Relaxed structures from a DFT study of these cases:
- an O vacancy with added H near the interface of amorphous Al2O3 on amorphous SiO2
- an O vacancy near the interface of amorphous Al2O3 on amorphous SiO2

They can include metastable forms and reference structures, such as a clean host or a free molecule. Learned potentials proposed many of the starting structures, and made any amorphous part.

A periodic cell (Al52O147Si35, charge +2), relaxed in HSE06:
234
Lattice="11 0 0 0 11 0 0 0 24.3453" pbc="T T T"
Al 2.461 8.193 0.127
Al 5.401 1.013 0.162
Al 2.564 2.939 0.177
O 2.962 6.29 0.216
Si 7.18 7.484 0.425
O 4.202 8.734 0.373
O 1.127 1.988 0.497
Si 8.964 5.185 0.501
O 4.097 2.153 0.6
Al 6.077 4.901 0.606
Al 0.84 0.246 0.861
Al 10.588 2.857 0.914
O 2.256 10.167 0.881
O 9.524 1.558 1.193
O 7.7 4.372 1.194
Al 9.931 7.733 1.15
O 6.117 6.589 1.334
O 8.206 8.308 1.414
Al 3.845 10.008 1.634
O 9.66 6.042 1.743
O 5.165 0.155 1.758
O 2.704 3.834 1.806
O 2.065 7.839 1.815
O 5.483 4.091 2.041
Al 2.557 6.167 2.009
Al 4.209 2.971 2.239
O 0.046 3.654 2.445
O 10.789 8.504 2.389
Al 8.486 1.256 2.503
O 0.653 10.916 2.64
Al 1.458 9.242 2.779
O 7.478 10.85 2.831
Al 7.098 4.077 2.981
Al 5.59 6.696 3.129
Al 7.636 9.111 3.087
O 7.091 2.257 3.199
Al 10.383 5.166 3.15
Al 5.905 0.779 3.317
Al 1.622 3.732 3.284
O 1.363 5.574 3.268
O 3.837 6.381 3.259
O 3.22 9.73 3.259
O 6.146 8.291 3.393
O 4.399 1.913 3.64
O 8.779 4.313 3.643
O 9.611 1.571 3.845
Al 0.241 0.959 3.963
Al 10.354 8.113 4.049
O 1.558 2.103 4.093
O 6.353 5.369 4.061
O 8.894 8.919 4.221
O 10.133 6.414 4.405
O 2.99 4.014 4.452
O 0.979 8.703 4.577
Al 9.053 2.956 4.848
Al 3.022 5.744 4.763
O 5.51 10.732 4.752
Al 3.902 9.987 4.852
Al 3.153 2.188 4.99
O 10.477 3.838 5.402
Al 9.072 5.561 5.543
O 10.98 0.172 5.572
O 2.883 0.297 5.59
O 7.763 6.763 5.808
O 3.616 8.474 5.79
O 7.859 4.152 5.939
O 4.468 5.808 5.926
Al 6.417 5.473 5.977
Al 1.868 8.242 6.007
O 8.622 1.814 6.179
O 1.902 6.497 6.191
Al 9.324 0.205 6.294
O 8.013 10.04 6.303
Al 6.389 10.788 6.312
Al 1.442 0.049 6.579
O 3.342 2.831 6.653
Al 7.458 8.223 6.778
O 6.142 1.358 6.905
Al 7.212 2.724 6.967
O 5.878 9.197 7.048
Al 10.729 4.064 7.086
O 9.933 5.64 7.123
O 5.822 4.067 7.211
Al 4.108 4.413 7.16
Al 4.435 7.421 7.237
O 1.502 9.423 7.381
O 1.385 4.198 7.595
O 6.153 6.791 7.596
O 1.24 1.366 7.719
O 9.792 0.053 8.026
Al 1.707 5.883 8.01
O 8.7 8.191 8.149
Al 2.358 2.758 8.204
O 3.518 6.001 8.194
O 10.027 3.043 8.378
O 3.838 8.67 8.483
Al 9.611 6.693 8.559
Al 10.732 1.434 8.673
O 0.389 6.909 8.702
O 7.424 2.993 8.754
Al 5.518 9.5 8.818
O 3.885 3.618 8.887
Al 8.796 9.823 8.938
O 7.159 10.391 9.043
Al 5.73 3.518 9.129
O 8.322 5.555 9.117
Al 2.294 9.266 9.053
Al 6.721 6.442 9.382
O 4.916 0.051 9.49
Al 8.792 3.842 9.505
O 5.582 5.133 9.838
O 5.987 8.096 9.8
O 1.679 2.599 9.877
O 1.815 5.335 9.889
O 2.345 10.719 10.048
Al 3.732 5.201 10.055
Al 6.586 0.663 10.197
O 10.885 0.888 10.335
Al 0.646 6.65 10.52
O 1.84 8.065 10.465
O 5.822 2.412 10.639
O 9.437 9.795 10.561
O 8.259 1.123 10.732
O 9.907 7.067 10.73
O 10.131 4.07 10.806
Al 1.608 1.165 10.939
Al 4.045 10.765 10.987
Al 1.327 3.939 11.099
Si 9.557 0.277 11.154
O 4.051 6.676 11.232
O 7.273 6.754 11.213
O 7.781 3.817 11.518
O 3.157 4.055 11.518
Al 5.668 7.706 11.495
Si 3.005 7.883 11.625
O 4.031 9.096 11.551
O 5.824 10.968 11.722
Si 8.732 7.009 11.905
Si 6.415 3.061 12.044
O 3.1 0.85 12.057
O 0.945 5.567 12.117
Si 9.239 4.219 12.192
O 0.925 2.392 12.258
O 10.049 0.565 12.674
O 5.384 4.099 12.759
O 9.116 5.689 12.783
Si 3.77 4.033 13.031
O 2.245 7.612 13.007
O 8.592 8.225 12.959
O 6.781 1.903 13.11
O 5.969 8.179 13.103
Si 6.224 0.374 13.255
Si 10.702 1.932 13.289
O 9.671 3.174 13.308
Si 1.692 6.145 13.482
Si 3.401 1.087 13.681
O 2.992 5.221 13.823
O 3.449 2.686 13.863
Si 7.285 8.683 13.856
O 7.264 10.334 13.891
O 4.817 0.42 14.05
O 2.264 0.321 14.493
O 0.631 6.318 14.646
O 0.111 1.655 14.801
O 7.348 8.07 15.33
Si 1.127 0.676 15.602
Si 0.045 6.539 16.149
O 0.412 10.363 16.14
O 9.853 5.483 16.427
O 10.467 8.031 16.384
O 1.82 1.445 16.797
Si 7.007 7.989 16.911
O 1.273 6.305 17.144
O 5.523 7.403 17.19
Si 10.813 9.353 17.256
O 7.169 9.533 17.443
O 7.907 6.821 17.572
O 8.281 1.268 17.652
O 1.799 3.815 17.677
Si 8.912 5.576 17.759
O 3.323 8.382 17.933
O 8.244 4.088 17.951
O 9.573 10.033 18.013
Si 1.931 2.295 18.145
Si 8.107 10.683 18.149
Si 1.986 5.322 18.193
O 3.546 5.755 18.171
Si 4.348 7.171 18.254
O 0.825 8.965 18.439
Si 8.097 2.606 18.622
O 3.375 2.046 18.827
O 9.842 6.071 18.987
Si 2.317 9.038 19.004
O 0.822 1.796 19.233
O 2.689 10.572 19.217
O 6.617 2.356 19.262
O 1.257 5.383 19.644
O 7.463 10.879 19.636
O 4.835 7.253 19.816
Si 3.421 0.827 19.894
O 9.149 2.549 19.872
O 4.932 0.44 20.173
Si 6.428 1.019 20.178
Si 10.805 5.799 20.258
O 2.5 8.204 20.383
Si 0.888 1.414 20.825
Si 3.812 7.528 21.049
O 9.947 4.749 21.127
O 2.482 1.253 21.172
O 0.08 0.098 21.279
Si 9.684 3.191 21.269
O 0.1 6.953 21.31
O 6.65 1.402 21.708
O 0.141 2.58 21.654
O 3.453 6.213 21.916
O 4.514 8.566 22.068
O 9.985 9.011 22.203
O 8.613 2.909 22.453
Si 10.187 10.565 22.539
Si 0.08 7.885 22.609
O 8.763 0.305 22.691
Si 7.78 1.568 22.832
O 1.574 8.344 23.027
O 2.622 4.048 23.249
Si 3.537 5.361 23.279
Si 5.113 9.181 23.394
O 5.074 10.756 23.401
O 5.075 4.974 23.602
O 6.548 8.487 23.722
O 8.022 6.283 24.032
O 10.513 7.24 23.989
O 10.893 10.606 23.971
O 6.955 1.705 24.227
O 10.052 4.198 24.289

A periodic cell (Al52O147Si35, charge +1, net moment 1 μB), relaxed in HSE06:
234
Lattice="11 0 0 0 11 0 0 0 24.3453" pbc="T T T"
Al 2.564 2.865 0.124
Al 2.469 8.315 0.101
Al 5.402 0.946 0.16
O 2.913 6.308 0.191
O 1.111 1.917 0.416
Si 8.971 5.143 0.445
Si 7.222 7.441 0.373
O 4.256 8.69 0.395
O 4.106 2.09 0.542
Al 6.048 4.853 0.549
O 2.386 10.224 0.73
Al 0.909 0.181 0.83
Al 10.584 2.795 0.864
O 9.486 1.524 1.134
O 7.689 4.33 1.103
Al 9.952 7.698 1.184
O 6.145 6.542 1.258
O 8.222 8.273 1.384
O 2.689 3.708 1.73
O 9.636 5.994 1.698
Al 3.855 9.952 1.676
O 5.169 0.104 1.757
O 2.085 7.941 1.793
O 5.478 4.027 1.974
Al 2.507 6.243 1.958
Al 4.197 2.914 2.201
O 0.015 3.548 2.41
Al 8.48 1.209 2.463
O 10.793 8.435 2.462
O 0.71 10.858 2.614
O 7.486 10.802 2.817
Al 7.113 4.017 2.892
Al 1.431 9.175 2.936
O 1.275 5.532 3.037
Al 5.589 6.668 3.032
O 7.09 2.21 3.144
Al 10.395 5.111 3.076
Al 7.629 9.066 3.07
Al 1.623 3.704 3.181
O 3.831 6.366 3.177
Al 5.905 0.741 3.308
O 6.118 8.267 3.302
O 3.196 9.718 3.303
O 4.416 1.879 3.616
O 8.786 4.251 3.582
O 9.609 1.511 3.804
Al 0.261 0.944 3.919
O 6.388 5.343 3.931
O 1.569 2.093 4.05
Al 10.338 8.05 4.115
O 8.853 8.828 4.23
O 3.021 3.996 4.298
O 10.095 6.344 4.344
Al 3.145 5.692 4.729
O 0.957 8.648 4.679
O 5.511 10.702 4.747
Al 9.075 2.91 4.811
Al 3.882 9.993 4.909
Al 3.162 2.218 4.958
O 10.489 3.784 5.379
Al 9.002 5.521 5.446
O 10.995 0.186 5.537
O 2.907 0.36 5.591
O 7.822 4.1 5.835
Al 6.394 5.372 5.825
O 4.58 5.71 5.835
O 7.667 6.707 5.81
O 1.975 6.348 5.928
O 3.618 8.492 5.88
O 8.63 1.805 6.162
Al 1.863 8.12 6.157
Al 9.336 0.198 6.262
O 8.011 10.047 6.286
Al 6.402 10.813 6.301
Al 1.452 0.121 6.568
O 3.333 2.941 6.609
Al 7.366 8.183 6.815
O 6.137 1.391 6.866
Al 7.23 2.728 6.969
Al 10.778 4.128 7.04
O 9.87 5.648 6.998
O 5.859 9.275 7.082
O 5.875 4.104 7.242
Al 4.156 4.479 7.171
Al 4.443 7.568 7.357
O 1.504 9.564 7.402
O 1.394 4.322 7.639
O 1.228 1.483 7.668
O 6.15 6.952 7.715
O 9.801 0.092 7.995
Al 1.748 6.042 8.036
O 3.602 6.038 8.145
O 8.688 8.217 8.112
Al 2.359 2.862 8.181
O 10.039 3.122 8.348
Al 9.534 6.67 8.394
Al 10.719 1.497 8.618
O 3.894 8.777 8.603
O 7.458 3.019 8.764
O 0.21 6.736 8.82
O 3.919 3.666 8.884
Al 5.559 9.583 8.871
Al 8.809 9.855 8.903
Al 2.268 9.276 9.029
O 7.189 10.47 9.047
Al 5.765 3.573 9.145
O 8.317 5.62 9.143
O 4.947 0.131 9.533
Al 8.821 3.902 9.497
Al 6.731 6.534 9.467
O 1.723 2.657 9.871
O 5.612 5.184 9.872
O 1.903 5.424 9.934
O 6.046 8.214 9.912
Al 3.77 5.252 10.07
O 2.343 10.742 10.055
Al 6.604 0.713 10.242
O 10.884 0.971 10.289
O 1.809 8.081 10.46
O 9.469 9.845 10.516
Al 0.582 6.656 10.581
O 5.839 2.461 10.667
O 8.269 1.164 10.782
O 10.1 4.138 10.816
Al 1.618 1.204 10.901
O 9.96 7.176 11.024
Al 4.03 10.787 10.987
Si 9.586 0.317 11.124
Al 1.405 3.98 11.103
O 4.073 6.733 11.245
O 7.276 6.8 11.313
O 3.212 4.082 11.541
O 7.77 3.859 11.555
Al 5.665 7.776 11.574
Si 2.979 7.912 11.611
O 3.993 9.14 11.612
O 5.844 10.982 11.757
O 3.112 0.899 12.051
Si 6.423 3.095 12.08
Si 8.729 7.04 12.053
O 0.952 2.421 12.24
Si 9.229 4.255 12.216
O 0.945 5.505 12.16
O 10.115 0.569 12.643
O 5.402 4.122 12.826
O 9.061 5.679 12.905
O 2.211 7.599 12.988
O 6.782 1.93 13.144
Si 3.788 4.056 13.064
O 8.556 8.257 13.104
O 5.923 8.233 13.196
Si 6.219 0.405 13.288
Si 10.73 1.951 13.26
O 9.681 3.17 13.292
Si 1.692 6.134 13.493
Si 3.393 1.114 13.673
O 3.432 2.71 13.888
O 3.01 5.244 13.856
Si 7.24 8.728 13.949
O 7.235 10.378 13.985
O 4.804 0.458 14.07
O 2.26 0.327 14.478
O 0.644 6.309 14.675
O 0.124 1.681 14.784
O 7.304 8.099 15.417
Si 1.117 0.679 15.577
O 0.379 10.371 16.106
Si 0.035 6.532 16.162
O 9.828 5.493 16.449
O 10.466 8.027 16.39
O 1.81 1.41 16.801
Si 6.974 7.985 16.986
O 1.24 6.284 17.186
O 5.502 7.362 17.24
Si 10.797 9.368 17.234
O 7.116 9.524 17.539
O 7.894 6.826 17.636
O 8.25 1.268 17.668
O 1.758 3.78 17.688
Si 8.903 5.581 17.79
O 3.285 8.337 17.928
O 8.238 4.089 17.979
O 9.546 10.036 17.987
Si 1.913 2.258 18.148
Si 1.954 5.283 18.215
O 3.516 5.712 18.195
Si 8.087 10.684 18.178
Si 4.309 7.132 18.279
O 0.811 9.013 18.427
Si 8.088 2.605 18.642
O 3.363 2.035 18.829
O 9.841 6.064 19.017
Si 2.302 9.032 18.995
O 0.817 1.734 19.241
O 2.728 10.551 19.209
O 6.613 2.367 19.295
O 1.236 5.327 19.671
O 7.485 10.898 19.68
O 4.786 7.233 19.84
Si 3.429 0.816 19.896
O 9.149 2.531 19.882
O 4.941 0.447 20.185
Si 6.434 1.028 20.211
Si 10.793 5.769 20.289
O 2.46 8.2 20.375
Si 0.891 1.388 20.842
O 9.909 4.729 21.146
Si 3.754 7.51 21.066
O 2.488 1.229 21.176
O 0.092 0.085 21.342
Si 9.682 3.165 21.284
O 0.115 6.905 21.349
O 0.155 2.579 21.639
O 6.655 1.405 21.738
O 3.374 6.184 21.898
O 4.47 8.523 22.097
O 9.989 8.973 22.187
O 8.633 2.857 22.476
Si 0.104 7.875 22.621
Si 10.184 10.516 22.578
O 8.759 0.256 22.711
Si 7.788 1.526 22.869
O 1.597 8.377 22.983
O 2.589 4.024 23.234
Si 3.477 5.354 23.275
Si 5.139 9.131 23.399
O 5.141 10.702 23.368
O 5.028 4.976 23.563
O 6.581 8.431 23.662
O 8.079 6.265 23.963
O 10.583 7.259 24.024
O 10.871 10.505 24.024
O 6.957 1.656 24.253
O 10.075 4.163 24.251

A periodic cell (Al52O147Si35), relaxed in HSE06:
234
Lattice="11 0 0 0 11 0 0 0 24.3453" pbc="T T T"
Al 2.593 2.784 0.075
O 2.867 6.255 0.072
Al 2.473 8.264 0.068
Al 5.368 0.869 0.2
Si 7.278 7.371 0.251
O 1.129 1.834 0.389
Si 8.98 5.061 0.367
O 4.274 8.594 0.367
Al 6.019 4.743 0.475
O 4.092 2.015 0.596
O 2.42 10.138 0.733
Al 10.59 2.698 0.835
Al 0.957 0.106 0.85
O 7.677 4.249 0.977
O 9.457 1.46 1.118
O 6.203 6.455 1.109
Al 9.971 7.611 1.16
O 8.247 8.212 1.288
O 2.659 3.716 1.596
O 9.605 5.91 1.64
Al 3.874 9.806 1.709
O 5.181 10.959 1.746
Al 2.48 6.137 1.838
O 2.103 7.864 1.762
O 5.486 3.948 1.926
Al 4.126 2.958 2.326
O 10.998 3.405 2.394
O 10.79 8.378 2.432
Al 8.485 1.157 2.478
O 0.753 10.806 2.638
Al 7.133 3.925 2.797
O 1.205 5.427 2.837
Al 5.662 6.614 2.85
O 7.498 10.741 2.799
O 3.933 6.223 2.917
Al 10.367 5.012 3.014
Al 7.635 9.006 2.99
Al 1.436 9.071 2.954
O 7.066 2.13 3.115
Al 1.617 3.651 3.071
O 6.102 8.231 3.133
Al 5.889 0.641 3.283
O 3.191 9.611 3.336
O 8.795 4.088 3.452
O 4.413 1.716 3.587
O 9.616 1.44 3.83
O 6.486 5.34 3.8
Al 0.287 0.902 3.941
O 3.267 3.815 3.949
O 1.561 2.112 4.081
Al 10.318 7.984 4.087
O 8.817 8.74 4.182
O 10.037 6.27 4.265
Al 3.43 5.495 4.47
O 0.932 8.54 4.665
O 5.49 10.611 4.747
Al 9.085 2.892 4.787
Al 3.194 2.131 4.941
Al 3.838 9.923 4.961
O 2.101 6.089 5.289
O 10.427 3.86 5.399
Al 9.046 5.528 5.497
O 0.01 0.175 5.568
O 2.898 0.337 5.622
Al 6.453 5.342 5.695
O 4.694 5.562 5.694
O 7.829 4.114 5.777
O 7.662 6.702 5.857
O 3.579 8.43 5.941
Al 1.863 7.642 5.998
O 8.639 1.836 6.167
Al 9.338 0.221 6.263
O 8.005 10.065 6.266
Al 6.391 10.831 6.277
O 3.31 3.04 6.524
Al 1.446 0.139 6.652
O 6.138 1.424 6.81
Al 7.323 8.201 6.856
Al 7.235 2.756 6.974
Al 10.827 4.205 7.047
O 9.9 5.723 7.024
Al 4.181 4.549 7.133
O 5.831 9.354 7.136
O 5.907 4.126 7.277
Al 4.391 7.7 7.459
O 1.207 1.632 7.622
O 1.419 4.457 7.667
O 1.385 9.821 7.72
O 6.115 7.063 7.778
O 9.751 0.19 8.009
O 3.642 6.099 8.107
O 8.666 8.279 8.136
Al 2.356 2.972 8.154
Al 1.688 6.203 8.162
O 10.057 3.215 8.354
Al 9.517 6.738 8.402
Al 10.719 1.571 8.6
O 3.872 8.88 8.71
O 7.485 3.058 8.782
O 3.931 3.729 8.861
Al 5.56 9.669 8.928
Al 8.814 9.925 8.914
O 0.109 6.72 9.017
Al 5.784 3.641 9.139
Al 2.249 9.43 9.137
O 7.195 10.543 9.092
O 8.301 5.7 9.168
Al 8.84 3.984 9.493
Al 6.721 6.618 9.502
O 4.962 0.211 9.608
O 1.748 2.758 9.878
O 5.626 5.243 9.902
O 1.957 5.538 9.983
O 6.057 8.302 9.976
Al 3.799 5.326 10.064
O 2.375 10.848 10.207
Al 6.621 0.781 10.296
O 10.899 1.076 10.285
O 1.807 8.164 10.519
O 9.502 9.924 10.516
O 5.85 2.53 10.696
Al 0.555 6.756 10.711
O 8.281 1.228 10.841
O 10.077 4.227 10.845
Al 1.639 1.321 10.93
Si 9.619 0.394 11.124
Al 1.447 4.072 11.109
Al 4.048 10.877 11.071
O 9.994 7.315 11.239
O 4.091 6.813 11.279
O 7.281 6.88 11.382
O 7.757 3.935 11.6
O 3.235 4.149 11.577
Al 5.672 7.856 11.631
Si 2.991 7.985 11.649
O 3.998 9.22 11.69
O 5.866 0.049 11.828
O 3.175 1.044 12.114
Si 6.424 3.161 12.112
Si 9.215 4.321 12.247
O 0.953 5.553 12.202
Si 8.716 7.11 12.164
O 0.972 2.511 12.261
O 10.166 0.629 12.644
O 5.406 4.179 12.878
O 9.03 5.722 12.986
O 2.21 7.655 13.024
Si 3.795 4.124 13.104
O 6.796 2.006 13.19
O 8.533 8.327 13.211
Si 10.748 2.02 13.266
O 9.687 3.224 13.309
O 5.903 8.306 13.264
Si 6.23 0.487 13.354
Si 1.702 6.19 13.527
Si 3.413 1.211 13.731
O 3.027 5.319 13.896
O 3.425 2.806 13.975
Si 7.212 8.801 14.025
O 7.219 10.45 14.083
O 4.823 0.561 14.151
O 2.276 0.383 14.501
O 0.645 6.334 14.709
O 0.138 1.739 14.796
O 7.285 8.138 15.478
Si 1.105 0.702 15.574
O 0.341 10.386 16.062
Si 0.006 6.539 16.181
O 10.441 8.036 16.399
O 9.79 5.507 16.46
O 1.778 1.375 16.842
Si 6.943 7.983 17.033
O 1.188 6.275 17.229
O 5.474 7.336 17.234
Si 10.775 9.394 17.209
O 7.071 9.514 17.613
O 8.209 1.269 17.683
O 1.725 3.756 17.695
O 7.866 6.826 17.683
Si 8.873 5.575 17.809
O 3.252 8.319 17.894
O 8.204 4.084 17.986
O 9.518 10.051 17.963
Si 1.883 2.239 18.176
Si 1.917 5.257 18.23
O 3.478 5.694 18.192
Si 8.06 10.686 18.2
Si 4.272 7.115 18.264
O 0.796 9.057 18.4
Si 8.059 2.604 18.663
O 3.335 2.029 18.858
O 9.816 6.027 19.04
Si 2.286 9.023 18.972
O 2.741 10.53 19.208
O 0.793 1.709 19.27
O 6.591 2.368 19.329
O 1.208 5.274 19.689
O 7.489 10.906 19.71
O 4.765 7.23 19.813
Si 3.415 0.799 19.913
O 9.131 2.533 19.892
O 4.931 0.44 20.193
Si 6.422 1.022 20.24
Si 10.773 5.734 20.31
O 2.431 8.164 20.335
Si 0.868 1.349 20.869
Si 3.724 7.479 21.042
O 2.467 1.189 21.193
O 9.896 4.703 21.184
Si 9.657 3.137 21.313
O 0.107 6.894 21.335
O 0.077 0.042 21.362
O 0.123 2.537 21.663
O 6.639 1.375 21.766
O 3.353 6.118 21.815
O 4.436 8.481 22.078
O 9.976 8.934 22.224
O 8.597 2.823 22.492
Si 0.127 7.853 22.618
Si 10.179 10.478 22.614
O 8.757 0.226 22.734
Si 7.767 1.483 22.907
O 1.62 8.381 22.932
O 2.607 3.918 23.144
Si 3.453 5.276 23.193
Si 5.141 9.072 23.378
O 5.146 10.644 23.362
O 5.006 4.909 23.487
O 6.594 8.363 23.563
O 8.17 6.218 23.848
O 10.677 7.204 24.024
O 10.886 10.46 24.046
O 10.11 4.081 24.219
O 6.921 1.596 24.274

A periodic cell (Al52HO147Si35, charge +1), relaxed in HSE06:
235
Lattice="11 0 0 0 11 0 0 0 24.3453" pbc="T T T"
O 2.886 6.229 0.038
Al 2.578 2.81 0.065
Al 2.464 8.179 0.063
Al 5.349 0.89 0.185
Si 7.263 7.383 0.177
Si 8.991 5.083 0.333
O 4.245 8.61 0.331
O 1.131 1.853 0.412
Al 6.021 4.721 0.426
O 4.061 2.024 0.609
Al 10.582 2.71 0.831
Al 0.915 0.13 0.868
O 7.687 4.268 0.944
O 2.329 10.066 0.857
O 6.175 6.458 1.014
O 9.461 1.468 1.136
Al 9.954 7.625 1.092
O 8.227 8.221 1.226
O 2.66 3.781 1.584
O 9.598 5.931 1.624
Al 3.888 9.795 1.695
O 5.167 10.976 1.731
Al 2.479 6.045 1.806
O 2.099 7.773 1.754
O 5.492 3.943 1.898
Al 4.125 2.957 2.311
O 10.779 8.423 2.342
O 10.989 3.415 2.393
Al 8.488 1.174 2.494
Al 7.154 3.942 2.739
Al 5.641 6.655 2.732
O 0.712 10.848 2.66
Al 1.446 9.111 2.808
O 7.484 10.766 2.78
O 1.205 5.418 2.882
O 3.939 6.196 2.894
Al 7.613 9.025 2.91
Al 10.358 5.03 2.998
O 6.055 8.279 3.021
O 7.067 2.156 3.122
Al 1.603 3.646 3.072
Al 5.886 0.654 3.268
O 3.193 9.603 3.321
O 8.795 4.102 3.449
O 4.4 1.709 3.586
O 6.538 5.429 3.673
O 9.593 1.458 3.872
O 3.272 3.789 3.933
Al 0.263 0.917 3.979
Al 10.3 8.007 3.99
O 1.534 2.138 4.122
O 8.795 8.749 4.101
O 10.063 6.293 4.271
Al 3.487 5.449 4.441
O 0.94 8.536 4.553
O 5.495 10.608 4.738
Al 9.024 2.913 4.803
Al 3.83 9.977 4.924
Al 3.185 2.145 4.956
O 2.187 6.039 5.329
O 10.341 3.909 5.462
Al 6.523 5.438 5.49
Al 9.111 5.537 5.537
O 10.999 0.179 5.61
O 2.883 0.35 5.636
O 4.783 5.485 5.637
Al 1.964 7.665 5.708
O 7.765 4.151 5.768
O 7.708 6.747 5.828
O 3.573 8.467 5.912
O 8.61 1.865 6.206
Al 9.322 0.249 6.306
O 8.016 10.047 6.291
Al 6.393 10.806 6.27
O 3.297 3.068 6.549
Al 1.44 0.141 6.691
O 6.129 1.385 6.82
Al 7.367 8.197 6.888
Al 7.173 2.763 7.012
Al 10.76 4.186 7.118
Al 4.205 4.58 7.13
O 9.905 5.749 7.097
O 5.826 9.326 7.148
H 1.368 7.448 7.213
O 5.856 4.034 7.392
Al 4.453 7.772 7.434
O 1.211 1.633 7.668
O 1.371 4.444 7.683
O 6.135 7.045 7.785
O 1.404 9.825 7.774
O 3.53 6.217 7.882
O 9.751 0.193 8.05
Al 2.353 2.989 8.185
Al 1.737 6.082 8.244
O 8.685 8.271 8.196
O 10.04 3.198 8.426
Al 9.545 6.738 8.514
Al 10.727 1.562 8.658
O 3.865 8.901 8.702
O 7.47 3.024 8.838
O 3.871 3.828 8.914
O 0.206 6.754 9.003
Al 5.563 9.689 8.958
Al 8.82 9.929 8.964
O 7.198 10.543 9.121
Al 5.76 3.645 9.172
O 8.308 5.678 9.224
Al 2.283 9.503 9.197
Al 6.714 6.614 9.52
O 4.969 0.232 9.637
Al 8.807 3.946 9.571
O 1.73 2.781 9.919
O 5.597 5.259 9.945
O 2.013 5.547 10.012
O 6.035 8.298 9.983
Al 6.636 0.81 10.31
O 10.918 1.066 10.34
Al 3.809 5.245 10.281
O 2.405 10.896 10.261
O 1.833 8.194 10.55
O 9.497 9.935 10.57
O 5.831 2.558 10.739
Al 0.582 6.805 10.73
O 8.296 1.252 10.86
O 10.114 4.217 10.893
Al 1.651 1.35 10.991
O 9.951 7.293 11.129
Al 4.082 10.92 11.127
Si 9.622 0.407 11.174
Al 1.379 4.072 11.163
O 4.091 6.815 11.358
O 7.269 6.885 11.388
O 7.774 3.945 11.617
O 3.196 4.133 11.666
Al 5.68 7.874 11.653
Si 3.005 8.011 11.7
O 4.018 9.24 11.702
O 5.88 0.085 11.855
Si 6.423 3.186 12.148
Si 8.715 7.128 12.138
O 3.193 1.08 12.169
O 0.961 5.615 12.203
O 0.961 2.533 12.312
Si 9.23 4.337 12.286
O 10.149 0.654 12.696
O 5.393 4.205 12.903
O 9.055 5.76 12.977
O 2.21 7.694 13.067
O 6.803 2.037 13.224
Si 3.787 4.13 13.191
O 8.561 8.355 13.173
Si 10.739 2.038 13.326
O 5.935 8.345 13.272
Si 6.252 0.509 13.387
O 9.685 3.253 13.364
Si 1.693 6.227 13.562
Si 3.429 1.22 13.793
O 3.005 5.34 13.941
Si 7.254 8.825 14.027
O 3.442 2.814 14.062
O 7.261 10.475 14.086
O 4.845 0.567 14.186
O 2.282 0.387 14.534
O 0.604 6.357 14.706
O 0.148 1.755 14.842
O 7.338 8.149 15.47
Si 1.109 0.702 15.614
O 0.332 10.387 16.071
Si 10.97 6.55 16.189
O 10.409 8.047 16.406
O 9.755 5.516 16.451
O 1.788 1.366 16.878
Si 6.943 7.998 17.019
O 1.166 6.278 17.215
O 5.461 7.367 17.181
Si 10.755 9.4 17.221
O 7.062 9.529 17.596
O 8.193 1.28 17.686
O 1.734 3.764 17.684
O 7.84 6.833 17.69
Si 8.843 5.576 17.805
O 3.245 8.351 17.872
O 8.17 4.089 17.979
O 9.506 10.066 17.975
Si 1.881 2.257 18.198
Si 1.914 5.27 18.213
O 3.47 5.722 18.155
Si 4.267 7.142 18.223
Si 8.045 10.698 18.201
O 0.78 9.052 18.402
Si 8.033 2.614 18.665
O 3.325 2.046 18.894
O 9.801 6.014 19.029
Si 2.275 9.033 18.962
O 2.712 10.543 19.217
O 0.777 1.743 19.284
O 6.565 2.369 19.327
O 1.208 5.286 19.674
O 7.466 10.909 19.709
O 4.771 7.247 19.771
Si 3.395 0.801 19.933
O 9.105 2.558 19.896
O 4.909 0.433 20.209
Si 6.398 1.023 20.238
Si 10.771 5.744 20.292
O 2.426 8.156 20.313
Si 0.845 1.351 20.875
Si 3.73 7.48 21.001
O 2.441 1.185 21.212
O 9.919 4.715 21.194
O 0.05 0.032 21.339
Si 9.641 3.154 21.315
O 0.095 6.933 21.288
O 0.088 2.519 21.688
O 6.62 1.384 21.764
O 3.373 6.116 21.779
O 4.421 8.495 22.041
O 9.951 8.94 22.254
O 8.569 2.858 22.494
Si 0.119 7.857 22.593
Si 10.16 10.493 22.606
O 8.745 0.254 22.737
Si 7.748 1.508 22.897
O 1.608 8.382 22.936
O 2.592 3.913 23.112
Si 3.462 5.256 23.142
Si 5.112 9.094 23.338
O 5.006 4.857 23.439
O 5.096 10.667 23.353
O 6.572 8.392 23.515
O 8.175 6.229 23.804
O 10.677 7.158 23.983
O 10.881 10.496 24.031
O 10.123 4.094 24.213
O 6.899 1.625 24.267
